First-principles data

HSE06 (partly with r²SCAN force constants) + T-matrix and Boltzmann transport predicts that P on Ga's site in alpha-Ga2O3 (R-3c) (neutral, 1e20 defects/cm³, averaged over directions) (remark: the same calculation in r2SCAN missed its lab check) has a lattice thermal conductivity at 300 K (with only the defect's mass change) of 14.4 W/(m K) and a lattice thermal conductivity at 300 K (with only the defect's force-constant change) of 12.7 W/(m K). HSE06-D3//r²SCAN+rVV10 predicts that the Br adatom on the clean buckled-dimer Si(100)-p(2×2) surface (coverage of 0.85 nm⁻²) (remark: the same calculation in r2SCAN+rVV10 missed its lab check) has an adsorption energy (negative if bound) of -3.51 eV and an adsorption energy (against half a free Br2 molecule) of -2.36 eV. r²SCAN+rVV10 gives tetragonal (P42/nmc) ZrO2 with Ti on 18.8% of the cation sites (stress-free, one quasi-random Zr26Ti6O64 cell) (remark: this method missed its lab check; the tetragonal cell is distorted, and is tetragonal only on average) an energy relative to the polar Pca21 phase of -2.6 meV per formula unit. r²SCAN+SOC + Boltzmann transport with a constant mean free path predicts that Hf₄NiP (No. 124) (r2SCAN lattice parameters and atomic positions) (remark: not checked against measurements) has a transverse orbital magnetoresistance Δρ/ρ (averaged over three axes, with field times mean free path at 100 T nm) of 3.9 %, a transverse orbital magnetoresistance Δρ/ρ (averaged over three axes, with field times mean free path at 1000 T nm) of 100 %, a longitudinal orbital magnetoresistance Δρ/ρ (averaged over three axes, with field times mean free path at 100 T nm) of 1.4 % and a longitudinal orbital magnetoresistance Δρ/ρ (averaged over three axes, with field times mean free path at 1000 T nm) of 29 %. DFT (r2SCAN) gives bcc molybdenum (211) surface beneath a thin SiC film quenched from the melt (44×10¹⁴ atoms/cm² in the layer, 2-sample average, 146 Å² lateral cell) (remark: not checked against measurements; a learned potential made the layer) a fraction of reflected electrons that keep their in-plane wavevector of 0.34 and a fraction of electrons reflected into another band of 0.42. HSE06 on r²SCAN geometries gives a Ga atom (bonded to 5 O; 3.75 Å from the defect) at interstitial H (charge -1; as a hydroxyl; nearest metals Ga at 2.5 Å, Ga at 2.5 Å, Ga at 2.7 Å, Ga at 3.0 Å and Ga at 3.1 Å) in a-In-Ga-O (cation ratio In:Ga = 1:5) (remark: such values missed their lab check; a learned potential made the glass; metals trap two of the electrons, and in HSE06 such forms are almost never as stable as charge +1; includes a lasting rearrangement of the glass) a quadrupole coupling C_Q of ⁷¹Ga of -8.6 MHz. PBE0-D3(BJ) predicts that gaseous LaF3 has a dipole moment of 3.73 D, a HOMO energy of -9.97 eV, a calculated HOMO-LUMO gap of 8.17 eV, a zero-point energy of 11.1 kJ/mol, a standard entropy at 298 K of 324 J/(mol K) and a harmonic wavenumber of the strongest infrared band of 504 cm-1. ωB97M-V//ωB97X-D3(BJ) predicts that the gas-phase protolysis Si(CH3)3(N(CH3)2) + CH3OH → Si(CH3)2(N(CH3)2)(OCH3) + CH4 (remark: this method missed its lab check on activation energies) has an activation enthalpy at 298 K (from separated reactants, singlet path) of 172.0 kJ/mol. harmonic transition-state theory on optB88-vdW//rev-vdW-DF2 predicts that the surface reaction CH₂CCH₂_ads → CH₂CCH_ads + H_ads on single-crystal Ru(0001) (remark: the same calculation in rev-vdW-DF2 missed its lab check on barriers) has a log10 of the forward rate constant in s⁻¹ (200 °C) of 9.1, a log10 of the forward rate constant in s⁻¹ (300 °C) of 9.8, a log10 of the forward rate constant in s⁻¹ (400 °C) of 10.3, a log10 of the backward rate constant in s⁻¹ (300 °C, per site at unit coverages) of 5.5 and a log10 of the reaction probability per collision from the gas (300 °C) of 0.0. rev-vdW-DF2 predicts that the transition state for diffusion of S into the Ni/Si-terminated NiSi(111) surface (axes b < a < c, 1.3 S atoms/nm², between its most stable site up to 2.15 Å deep and that 2.15 to 4.3 Å deep) (remark: the saddle leads to a state with a displaced host atom) has a height of S above the clean surface's top atoms of -3.05 Å, a distance from S to the nearest Ni of 2.09 Å, a distance from S to the nearest Si of 2.18 Å and a Bader charge of S of -1.17 e. r²SCAN with semicore states gives an O atom (bonded to 1 In, 1 Ga and 1 Zn at 1.88 to 2.09 Å) in amorphous In-Ga-Zn oxide (In:Ga:Zn = 2:1:2) (defect-free, quenched sample 1) (remark: such values missed their lab check; a learned potential made the glass) a quadrupole coupling C_Q of ¹⁷O of 4.30 MHz. r²SCAN ΔSCF gives an oxygen divacancy (VO–VO) in rutile GeO₂ (No. 136) (charge 0, atom: O with 2 Ge at 1.81 to 1.82 Å, 2.8 Å from the defect) (remark: such values missed their lab check) a core-level O 1s binding-energy shift (relative to the perfect crystal) of -1.12 eV, an initial-state part of the O 1s shift (relative to the perfect crystal) of -1.02 eV and a final-state (screening) part of the O 1s shift (relative to the perfect crystal) of -0.10 eV. PBEsol + non-self-consistent spin-orbit coupling on rescaled r²SCAN geometries gives a freestanding [110]-oriented nanowire, 0.83 nm in diameter, of Nb (No. 229) (14 atoms per unit cell, T = 300 K, transport along the wire axis) (remark: not checked against measurements; functionals differ widely on its moments; run without spin, though it may be magnetic) a ballistic conductance (Fermi level shifted by -0.2 eV) of 5.41 G₀, a ballistic conductance (Fermi level shifted by -0.1 eV) of 5.88 G₀, a ballistic conductance (Fermi level shifted by +0.1 eV) of 5.21 G₀ and a ballistic conductance (Fermi level shifted by +0.2 eV) of 5.77 G₀. DFT (r2SCAN) predicts that hydrogen interstitial at the coincident-site interface joining NiAl(110) to the Ta-terminated WC-type TaN(0001) face (interfacial solute density of one atom per 1.51 nm², 13:20 surface cells in coincidence at 16.1°, TaN side strained by 1.5% and -0.6%) (remark: not checked against measurements; an idealized interface, with no sites tried inside the TaN; the host has moments that may be an artifact; the conductor would break within itself first) has a free-surface segregation energy from an interstitial site in bulk NiAl (negative if bound) (solute on the NiAl fracture surface) of -1.20 eV. hybrid DFT (HSE06) predicts that antisite gallium on the nitrogen sublattice (GaN) in wurtzite GaN (N↑ − N↓ equivalent to 1 μB at q = -1 and 0 μB at q = -2) (remark: such energies were too low in their lab check) has a vertical photoionization energy (electron release from charge -2) of 0.57 eV and a vertical emission energy if radiative (hole capture at charge -2) of 2.64 eV. DFT (r2SCAN) predicts that a Ga atom (bonded to 4 O; 3.99 Å from the defect) at an O vacancy holding two H (charge 0; as two H on metals; the missing O was bonded to 2 Ga and 1 Zn; nearest metals Ga at 1.7 Å, Zn at 1.9 Å, Ga at 2.9 Å, Zn at 3.4 Å and Zn at 3.6 Å) in a-Ga-Zn-O (cation ratio Ga:Zn = 1:5) (remark: not checked against measurements; a learned potential made the glass; includes a lasting rearrangement of the glass; with the core hole its sign may differ) has an initial-state Ga 1s binding-energy shift (relative to its element's mean in the defect-free film) of -0.05 eV and an initial-state Ga 1s binding-energy shift (relative to the same atom without the defect) of -0.28 eV. rev-vdW-DF2 predicts that CH₃CH* dissociation into CH₃C* + H* on ScSi(010) (Sc/Si termination, c < a < b setting) (remark: not checked against measurements) has a reaction energy (each species adsorbed separately) of -0.34 eV. r²SCAN+rVV10 gives the band of the N-C stretch of CH3 bonded to N (mixed with the C-C stretch of CH3 bonded to C; the lower in wavenumber of 2 such; 2 modes per cell) at the reacting site before the step O-H* + O-Hf(NEtMe)3* → (O)2Hf(NEtMe)2* + HNEtMe (earlier: Hf(NEtMe)4 binds at O-H and loses NEtMe as HNEtMe) on a-SiO₂ terminated by OH at an areal density of 4.1 nm⁻² (A_cell = 1.5 nm²) (remark: such values missed their lab check in r2SCAN+rVV10; one small patch, and a learned potential made the glass) a harmonic wavenumber of the band's lowest mode of 1005 cm-1, a harmonic wavenumber of the band's highest mode of 1027 cm-1, a harmonic wavenumber (as seen by a field normal to the surface) of 1025 cm-1 and a harmonic wavenumber (as seen by a field parallel to the surface) of 1006 cm-1. r²SCAN + T-matrix and Boltzmann transport gives F on C's site in 3C-SiC (F-43m) (charge +3, no free-carrier scattering) (remark: this method missed its lab check on dopants that give free carriers; the defect's scattering is probably a little low; rough, as a distortion around the defect is nearly unstable) a lattice thermal conductivity at 300 K (1e17 defects/cm³) of 502 W/(m K), a lattice thermal conductivity at 300 K (1e18 defects/cm³) of 485 W/(m K), a lattice thermal conductivity at 300 K (1e19 defects/cm³) of 405 W/(m K) and a lattice thermal conductivity at 300 K (1e20 defects/cm³) of 219 W/(m K). r²SCAN+rVV10 + harmonic transition-state theory on rescaled r²SCAN geometries and vibrations predicts that migration of the hydrogen interstitial in AlNi (No. 221) (without tunneling correction) (remark: not checked against measurements) has a log10 of the diffusivity in m²/s (100 °C) of -14.0, a log10 of the diffusivity in m²/s (400 °C) of -10.5, a log10 of the diffusivity in m²/s (800 °C) of -8.9, an activation energy of diffusion (Arrhenius slope at 400 °C) of 0.57 eV and a log10 of the diffusion prefactor D0 in m²/s (400 °C) of -6.2. transition-state theory on rev-vdW-DF2//r²SCAN+rVV10 (no better than guessing on published processes) predicts that the initial uptake of bis(cyclopentadienyl)ruthenium after the inhibitor 3-hexyne (100 Pa; a full layer wherever it stays) on bare (100) face of TiN vs. amorphous SiO₂ with 4.1 OH per nm² (p_precursor = 10 Pa) (remark: this method missed its lab check on sticking probabilities; first steps on ideal surfaces, not a film's selectivity; one patch of a glass that a learned potential made; the limits are for a further step that takes 1 s or no time; the slab has a lower form; this approach missed its lab check on selectivity; uptake on TiN(100) is rough) has a lower limit of log10 of the uptake rate on TiN(100) over that on SiO2 (150 °C) of 5.2, a lower limit of log10 of the uptake rate on TiN(100) over that on SiO2 (250 °C) of 3.4, a upper limit of log10 of the uptake rate on TiN(100) over that on SiO2 (150 °C) of 10.3 and a upper limit of log10 of the uptake rate on TiN(100) over that on SiO2 (250 °C) of 7.5. DFT-PBEsol gives antipolar orthorhombic (Pbca) HfO2 with Ce on 3.12% of the cation sites (stress-free, one quasi-random Hf31CeO64 cell) a shortest edge of the pseudocubic cell of 5.006 Å, a middle edge of the pseudocubic cell of 5.059 Å and a longest edge of the pseudocubic cell of 5.227 Å. r²SCAN+rVV10//rev-vdW-DF2 gives atomic hydrogen on the cobalt/silicon-terminated (100) face of CoSi precovered with silicon at 14.1 atoms/nm² (lateral cell area: 1.56 nm²) (remark: the same calculation in rev-vdW-DF2 missed its lab check on clean surfaces; the slab's lower magnetic state isn't used; the clean surface's cell may differ in width) a change in adsorption energy from the clean surface (positive if weaker) of -0.20 eV. ωB97M-V//ωB97X-D3(BJ) gives the gas-phase dissociation n-C4H10⁺ → nBu + H⁺ (parent molecule: butane) (remark: not checked against measurements) a dissociation energy at 0 K of 7.60 eV.